Computed values

Within r2SCAN, hexagonal SnTaSe₂ (P6̄m2, No. 187) is found to have a calculated E_gap of 0.00 eV.
Within DD-r2SCANH with spin-orbit coupling, orthorhombic HgIF (Pmmn, No. 59) is found to have an excess of the smallest direct bandgap over the fundamental bandgap at the DD-r2SCANH level of 0.12 eV.
CsAlGe2Te6 (P1) was studied in PBE, where its mean atomic volume equals 38.2 Å³ per atom.
rhombohedral PbInTe₂ (R3̄m, No. 166) was studied in PBE, where its heat of formation equals -0.32 eV per atom.